DFT results

Q: What does PBEsol ΔSCF on r2SCAN+rVV10 geometries give for a surface Hf atom (bonded to 4 F and 4 O; 2.2 Å below the adsorbate-free surface's top heavy atom) beside intact adsorbed XeF2 on fluorinated (1̄11) surface of monoclinic HfO₂ with 18.3 F atoms per nm² (coverage 0.76 × 10¹⁴ cm⁻²) (remark: its lab check passed, but had no case like this; the surface is metastable, as it has a lower form; a bond of the surface opens; less sure for a transition metal in a compound)?
A: The EB(Hf 4f7/2) − EB(substrate Hf 4f7/2) is 0.93 eV.

Task: estimate the DFT-PBEsol result for perovskite (SrTiO₃)_8 containing 2 Sr-site Na and 2 Ti-site Nb (single quasirandom supercell, lattice fixed at its zero-stress parameters, P1 symmetry, a ≤ b ≤ c in pseudocubic notation, single-domain state at 0 K) (remark: the same calculation in r2SCAN+rVV10 missed its lab check; a very soft mode makes the permittivity uncertain along one axis; functionals give different space groups; the cell is polar, so this may be a frozen ferroelectric's response; omits the quantum motion that keeps real SrTiO3 non-polar).
Answer: minimum principal static relative permittivity 76.9, middle eigenvalue of ε_static 119 and largest principal zero-frequency dielectric constant 332

Task: estimate the transition-state theory on PBE0-D3(BJ) result for the gas-phase reaction Y(NMe2)3 → YH(NMe2)2 + MeN=CH2 (remark: not checked against measurements; the saddle lies below the separated products).
Answer: log10 of the high-pressure-limit unimolecular rate constant k∞ in s⁻¹ at 200 °C -2.6 and log10 of the high-pressure-limit unimolecular rate constant k∞ in s⁻¹ at 300 °C 1.3

Q: What does DFT-PBEsol give for a single Fe adatom at a B step (with a triangular microfacet) of Pd(111) (remark: the same calculation in r2SCAN+rVV10 missed its lab check on barriers; the adatom is metastable, as it's lower once it enters or rearranges the surface)?
A: The hopping activation energy on the upper side of the step, on the terrace is 0.149 eV, the Ed for hopping along the lower side of the step edge is 0.363 eV, the step-edge crossing barrier for a downward hop, referenced to the adatom at the upper edge is 0.821 eV, the Ehrlich–Schwoebel barrier for hopping (step-descent saddle energy minus terrace saddle energy) is 0.714 eV, the activation energy for step descent via the exchange mechanism, starting at the upper edge is 0.108 eV and the step-edge (Ehrlich–Schwoebel) barrier for interlayer exchange, descent saddle minus terrace saddle is 0.001 eV.